Simulation summary

gaseous CoMe(CO)2, name: dicarbonyl(methyl)cobalt; ωB97M-V//ωB97X-D3(BJ) (remark: the singlet is spin-contaminated, so the true gap may differ much); electronic energy of the singlet relative to the triplet: 0.48 eV
clean Ru(0001), methoxo(methyl)bis(methylcyclopentadienyl)hafnium adsorbed on a full inhibitor layer of ethanol (bound by EtOH → C2H5O* + ½ H2; 5.7 per nm²), less one molecule per cell,, 1.57 nm² surface unit cell, gas-phase pressure of 10 Pa; transition-state theory on r2SCAN+rVV10 (remark: not checked against measurements; with estimated vibrations); log10 of the equilibrium fractional coverage by the intact molecule, ignoring reactions (250 °C): -9.0
isolated neutral S–Sb diatomic system, state: lowest found, energy reference: free atoms; scalar-relativistic ωB97M-V (remark: not checked against measurements); interaction energy (0.6 Å apart): 887.1 eV; interaction energy (0.7 Å apart): 531.7 eV; interaction energy (0.8 Å apart): 323.7 eV; interaction energy (0.9 Å apart): 205.0 eV; interaction energy (1 Å apart): 134.6 eV; interaction energy (1.1 Å apart): 90.28 eV
gaseous HtBu-amd, name: N,N'-di-tert-butylacetamidine; ωB97M-V//ωB97X-D3(BJ); vertical ionization energy: 7.86 eV; adiabatic ionization energy: 7.36 eV
gas-phase ligand exchange between InCl3 and AlI3 to form InCl2I and AlClI2; collision theory for hard spheres 5 Å across (remark: not checked against measurements; no saddle was found, and the real rate may be far lower; the pair may be trapped as a complex); log10 of an upper bound on the rate constant in cm³ molecule⁻¹ s⁻¹ (100 °C, high-pressure limit): -9.7; log10 of an upper bound on the rate constant in cm³ molecule⁻¹ s⁻¹ (200 °C, high-pressure limit): -9.7; log10 of an upper bound on the rate constant in cm³ molecule⁻¹ s⁻¹ (300 °C, high-pressure limit): -9.6; log10 of an upper bound on the rate constant in cm³ molecule⁻¹ s⁻¹ (400 °C, high-pressure limit): -9.6
quartz (silicon dioxide) (space group No. 154), C-on-Si substitution neighboring Li in an interstitial position, charge 0, C1 symmetry, local vibrational mode: the 2nd highest of 3, mainly a stretch of O-C, in a phonon gap; PBEsol at r2SCAN's lattice (remark: its lab check passed, but had no case like this); harmonic wavenumber: 994 cm-1
additional O atom in a-Ir45Ta55, in one cell, at the highest saddle of the easiest endless path, with nearby atoms Ta 1.96, Ta 2.00, Ta 2.01, Ir 2.19 Å away, without zero-point energy; PBEsol on rescaled r2SCAN geometries (remark: not checked against measurements; for H in metallic glasses such barriers are mostly above the measured ones; a learned potential made the glass); activation energy of permeation (per atom, from triplet O2 gas): -1.53 eV; activation energy of diffusion: 2.42 eV
BaSb3 (space group C2/m), r2SCAN structure, axes c < b < a; r2SCAN + Boltzmann transport with a constant mean free path (remark: not checked against measurements; without dispersion, so weakly bound layers or chains may lie too far apart); transverse orbital magnetoresistance Δρ/ρ (averaged over three axes, with field times mean free path at 100 T nm): 2.9 %; transverse orbital magnetoresistance Δρ/ρ (averaged over three axes, with field times mean free path at 1000 T nm): 100 %; longitudinal orbital magnetoresistance Δρ/ρ (averaged over three axes, with field times mean free path at 100 T nm): 1.1 %; longitudinal orbital magnetoresistance Δρ/ρ (averaged over three axes, with field times mean free path at 1000 T nm): 14 %